Task: estimate the HSE06 result for the (100) Rh3Cu surface (space group I4/mmm, no. 139) (3.7-Å-thick slab) (remark: doubtful: it includes the strain energy of another functional's geometry).
Answer: surface energy 2.2 J/m²

Q: What does SevenNet-l3i5 (machine-learned potential) give for the (11-20) Ba2AuO2Br surface (space group R-3m, no. 166) (4.3-Å-thick slab)?
A: The surface energy is 0.4 J/m².

Task: estimate the optB88-vdW result for the (11-20) SrMg2Pt surface (space group R3m, no. 160) (13.8-Å-thick slab) (remark: doubtful: it includes the strain energy of another functional's geometry).
Answer: surface energy 0.8 J/m²

Task: estimate the PBEsol result for the (110) Y4ZnAl3 surface (space group P4/mmm, no. 123) (12.4-Å-thick slab).
Answer: surface energy 1.2 J/m²

Task: estimate the HISS result for the (100) Zn5SeTe4 surface (space group I-4m2, no. 119) (4.2-Å-thick slab) (remark: doubtful: it includes the strain energy of another functional's geometry).
Answer: surface energy 0.3 J/m²

Q: What does LDA give for the (100) In3PAs2 surface (space group Imm2, no. 44) (4.3-Å-thick slab) (remark: doubtful: it includes the strain energy of another functional's geometry)?
A: The surface energy is 0.6 J/m².

Task: estimate the r2SCAN+rVV10 result for the (001) MgSnGe2O6 surface (space group C2/c, no. 15) (10.7-Å-thick slab).
Answer: surface energy 0.9 J/m²

Task: estimate the PBEsol result for the (001) surface of Pb2O3 (space group P21/c) (3.6 Å film).
Answer: surface energy 0.6 J/m²

Task: estimate the LDA result for the (100) Ti2VSi2 surface (space group P4/mbm, no. 127) (6.4-Å-thick slab) (remark: doubtful: it includes the strain energy of another functional's geometry).
Answer: surface energy 3.0 J/m²

Q: What does WC give for the (001) surface of KAt (space group Fm-3m) (14.4 Å film) (remark: doubtful: it includes the strain energy of another functional's geometry)?
A: The surface energy is 0.1 J/m².

Task: estimate the r2SCAN+D3(BJ)-ATM result for the (100) surface of ZrNbGa (space group P4/nmm) (3.8 Å film).
Answer: surface energy 2.3 J/m²

Q: What does vdW-DF-C09 give for the (010) YBiO4 surface (space group C2/c, no. 15) (5.5-Å-thick slab) (remark: doubtful: it includes the strain energy of another functional's geometry)?
A: The surface energy is 1.7 J/m².

Q: What does r2SCAN+SOC give for the (001) ZrTiSi surface (space group I4/mmm, no. 139) (22.0-Å-thick slab)?
A: The surface energy is 1.8 J/m².

Task: estimate the r2SCAN result for the (10-10) Sc2Zn3Al surface (space group P6_3/mmc, no. 194) (13.6-Å-thick slab).
Answer: surface energy 1.4 J/m²

Task: estimate the mBEEF result for the (001) CaNbO3 surface (space group Pnma, no. 62) (10.9-Å-thick slab) (remark: doubtful: it includes the strain energy of another functional's geometry).
Answer: surface energy 1.2 J/m²

Task: estimate the r2SCAN result for the (0001) Ti4Al3 surface (space group P6_3/m, no. 176) (6.7-Å-thick slab).
Answer: surface energy 1.9 J/m²